Task: estimate the r²SCAN+rVV10 result for In3Bi2 (C2/c).
Answer: ρλ product along the least favorable axis 33.3 ×10⁻¹⁶ Ω m²

Q: What does r²SCAN+rVV10 give for SrCa2PbS4 (Imma)?
A: The energy separation between the two highest valence bands is 0.34 eV.